hydroxylated (-111) surface of monoclinic ZrO2 with 4.5 bridging OH groups per nm², C atom (in C7H10NZr; bonded to 3 H and N) of the adsorbed product of the step O-Zr(C5H5)(NMe2)2* → O-Zr(C5H5)(NMeCH2)* + HNMe2 (earlier: ZrCp(NMe2)3 binds at O-H and loses NMe2 as HNMe2), adsorption density 0.75 nm⁻²; HSE06 ΔSCF on r2SCAN+rVV10 geometries (remark: its lab check passed, but had no case like this; the product may have lower forms); EB(C 1s) (adsorbate-free surface E_vac = 0, calibrated to one experimental line) 290.10 eV
hydroxyl-terminated α-Al2O3(0001) at a bridging OH coverage of 15.3 nm⁻², C atom (in C4H10AlO2; bonded to 3 H and C; one of 2 alike) of the adsorbed product of the step O-AlMe(OiPr)* + H2O2 → O-Al(OMe)(OiPr)* + H2O (earlier: AlMe2(OiPr) monomer binds at O-H and loses Me as CH4), adsorption density 0.73 nm⁻²; PBEsol ΔSCF on r2SCAN+rVV10 geometries (remark: its lab check passed, but had no case like this; the product may have lower forms); EB(C 1s) (adsorbate-free surface E_vac = 0, calibrated to one experimental line) 288.91 eV
bare (111)-oriented platinum surface, C atom (bonded to 3 F and C; C-F 1.34 Å, C-C 1.53 Å) of intact adsorbed hexafluoroacetylacetone (enol), adsorption density 0.94 nm⁻²; PBEsol ΔSCF on r2SCAN+rVV10 geometries (remark: its lab check passed, but had no case like this); binding energy of the C 1s photoemission line (zero at the Fermi level, calibrated using one measured line) 291.15 eV
α-cristobalite SiO2(101) with 4.9 single silanols per nm², C atom (in C10H10LaO3; bonded to H, 2 C and La; C-C 1.42 to 1.51 Å, C-La 2.68 Å) of the adsorbed product of the step O-La(C5H5)2* + O3 → O-La(C5H5)(C5H5O3)* (earlier: LaCp3 binds at O-H and loses Cp as CpH), coverage 0.61 per nm²; HSE06 ΔSCF on r2SCAN+rVV10 geometries (remark: its lab check passed, but had no case like this; the product may have lower forms); EB(C 1s) (adsorbate-free surface E_vac = 0, calibrated to one experimental line) 288.52 eV
Mo(110)-(2×1) with 0.5 ML of O in threefold hollow sites, C atom (in C3H7O; bonded to 3 H and C; one of 2 alike) of reacted Ti(OiPr)4 (split into C9H21O3Ti (on Mo and O) and C3H7O (on Mo)), adsorption density 0.55 nm⁻²; r2SCAN ΔSCF on r2SCAN+rVV10 geometries (remark: its lab check passed, but had no case like this; other products may be lower); binding energy of the C 1s photoemission line (zero at the Fermi level, calibrated using one measured line) 284.76 eV
hydroxylated (001) surface of monoclinic HfO2 with 7.6 bridging OH groups per nm², C atom (in C3H8HfN; bonded to 3 H and C) of the adsorbed product of the step O-H* + (O)2Hf(NEtMe)2* → (O)3Hf(NEtMe)* + HNEtMe (earlier: Hf(NEtMe)4 binds at O-H and loses NEtMe as HNEtMe, then the grafted group loses NEtMe as HNEtMe to another O-H), adsorption density 0.95 nm⁻²; PBEsol ΔSCF on r2SCAN+rVV10 geometries (remark: its lab check passed, but had no case like this; the product may have lower forms); EB(C 1s) (adsorbate-free surface E_vac = 0, calibrated to one experimental line) 289.97 eV
NH2/NH-terminated β-Si3N4(0001) with 6.0 NH2 nm⁻² and 6.0 NH nm⁻², C atom (in a molecule with no bond to the surface; bonded to 3 H and C; one of 6 alike) of intact adsorbed SiH2(NHtBu)2, adsorption density 0.67 nm⁻²; r2SCAN ΔSCF on r2SCAN+rVV10 geometries (remark: its lab check passed, but had no case like this); EB(C 1s) (adsorbate-free surface E_vac = 0, calibrated to one experimental line) 288.97 eV
GaN(10-10), with one NH2 on each top Ga and one H on each top N, C atom (in C2H3O2, which has no bond to the surface; bonded to 3 H and C) of reacted acetic acid (split into C2H3O2 (with no bond to the surface) and H (on N)), coverage 1.01 per nm²; HSE06 ΔSCF on r2SCAN+rVV10 geometries (remark: its lab check passed, but had no case like this; other products may be lower); EB(C 1s) (adsorbate-free surface E_vac = 0, calibrated to one experimental line) 289.23 eV
bare (111)-oriented copper surface, C atom (bonded to 3 H and Si; one of 2 alike) of intact adsorbed SiMe2(OMe)2, adsorption density 1.14 nm⁻²; PBEsol ΔSCF on r2SCAN+rVV10 geometries (remark: its lab check passed, but had no case like this; the hole is probably overscreened in this small cell); binding energy of the C 1s photoemission line (zero at the Fermi level, calibrated using one measured line) 284.76 eV
pristine β-Ga2O3(010), C atom (bonded to 2 H, C and S) of intact adsorbed EtSH, adsorption density 0.73 nm⁻²; PBEsol ΔSCF on r2SCAN+rVV10 geometries (remark: its lab check passed, but had no case like this; the surface is metastable, as it has a lower form; at best metastable, as a reacted form is lower); EB(C 1s) (adsorbate-free surface E_vac = 0, calibrated to one experimental line) 291.66 eV
hydroxylated w-ZnO(0001) with a bridging OH coverage of 5.6 nm⁻², C atom (in C4H10In; bonded to 3 H and C; one of 2 alike) of the adsorbed product of the step O-H* + InEt3 → O-InEt2* + C2H6, adsorption density 0.92 nm⁻²; HSE06 ΔSCF on r2SCAN+rVV10 geometries (remark: its lab check passed, but had no case like this; the slab has an unscreened polarization field; the slab's own field lowers the top's lines by roughly 0.2 eV against the substrate's; the product may have lower forms); EB(C 1s) (adsorbate-free surface E_vac = 0, calibrated to one experimental line) 288.23 eV
clean c-TaN(100) with a distorted structure, C atom (bonded to H and 2 C, and to Ta of the surface; C-C 1.47 to 1.57 Å, C-surface Ta 2.28 Å) of intact adsorbed MgCp2, adsorption density 0.65 nm⁻²; RPBE ΔSCF on r2SCAN+rVV10 geometries (remark: its lab check passed, but had no case like this; the thin slab distorts; the surface is metastable, as it has a lower form; partly dissociated, with a bond stretched by over 18%; the slab is probably too thin, so it may be 0.4 eV off); binding energy of the C 1s photoemission line (zero at the Fermi level, calibrated using one measured line) 283.99 eV
W(110)-(2×1) with 0.5 ML of O in threefold hollow sites, C atom (in C6H18HfN3; bonded to 3 H and N; one of 6 alike) of the adsorbed product of the step Hf(NMe2)4 → Hf(NMe2)3* + NMe2*, adsorption density 0.88 nm⁻²; r2SCAN ΔSCF on r2SCAN+rVV10 geometries (remark: its lab check passed, but had no case like this; the product may have lower forms); binding energy of the C 1s photoemission line (zero at the Fermi level, calibrated using one measured line) 285.30 eV
bare Ir(111), C atom (in C7H9Ru; bonded to 2 H and 2 C) of the adsorbed product of the step Ru(EtCp)2 → Ru(EtCp)* + EtCp*, coverage 0.98 per nm²; r2SCAN ΔSCF on r2SCAN+rVV10 geometries (remark: its lab check passed, but had no case like this; the product may have lower forms); binding energy of the C 1s photoemission line (zero at the Fermi level, calibrated using one measured line) 284.82 eV
bare Ta(110), C atom (bonded to 3 H and C; one of 2 alike) of intact adsorbed acetylacetone (enol), coverage 0.81 per nm²; PBEsol ΔSCF on r2SCAN+rVV10 geometries (remark: its lab check passed, but had no case like this); binding energy of the C 1s photoemission line (zero at the Fermi level, calibrated using one measured line) 284.99 eV
bare (0001)-oriented ruthenium surface, C atom (bonded to 2 H and 2 C) of intact adsorbed Si(nPr)(OMe)3, adsorption density 0.63 nm⁻²; r2SCAN ΔSCF on r2SCAN+rVV10 geometries (remark: its lab check passed, but had no case like this); binding energy of the C 1s photoemission line (zero at the Fermi level, calibrated using one measured line) 284.90 eV